Simulation summary

With rev-vdW-DF2, we obtain for the band of the antisymmetric B-H stretch of BH2 bonded to Si (one mode per cell) at the reacting site after the step BH3(g) → BH2* + H* (at an adatom and the nearest rest atom (bare Si and bare Si)) on clean Si(111)-2×2 with adatoms (cell area 1.5 nm²) (remark: the product may have lower forms) a mean length of the stretching bonds of 1.202 Å. Calculations on the band of the O-H stretch of hydrogen-bonded OH bonded to two Al (the highest in wavenumber of 4 such; one mode per cell) at the reacting site before the step O-H* + O-MoF5* → (O)2MoF4* + HF (earlier: MoF6 binds at O-H and loses F as HF) on hydroxylated (0001) surface of α-Al₂O₃ at a bridging OH coverage of 15.3 nm⁻² (cell area 1.4 nm²) with PBEsol yield a mean length of the stretching bonds of 0.971 Å. Calculations on the band of the free O-H stretch of hydrogen-bonded OH2 bonded to Hf (3 modes per cell) on hydroxylated (-111)-oriented monoclinic HfO₂ surface with 2.3 × 10¹⁴ terminal OH, 2.3 × 10¹⁴ bridging OH and 2.3 × 10¹⁴ H₂O per cm² (cell area 1.3 nm²) with r²SCAN+rVV10 yield a mean length of the stretching bonds of 0.969 Å and a Cartesian force constant between the bond's two atoms (along the bond) of 46.6 eV/Å². Calculations on the band of the Si-O stretch of OH bonded to Si (mixed with the bend of OH bonded to Si; the higher in wavenumber of 2 such; one mode per cell) at the reacting site before the step O-H* + O-SiH3* → (O)2SiH2* + H2 (earlier: SiH3(NiPr2) binds at O-H and loses NiPr2 as HNiPr2) on amorphous SiO2 with 4.1 OH per nm² (1.5 nm² cell) with PBEsol (remark: one small patch, and a learned potential made the glass) yield a mean length of the stretching bonds of 1.604 Å. With rev-vdW-DF2, we obtain for the band of the antisymmetric N-H stretch of NH2 bonded to Si (2 modes per cell) at the reacting site after the step N-H* + Hf(NMe2)4 → N-Hf(NMe2)3* + HNMe2 on β-Si3N4(0001) with 6.0 NH2 and 6.0 NH per nm² (1.5 nm² cell) (remark: the product may have lower forms) a mean length of the stretching bonds of 1.022 Å.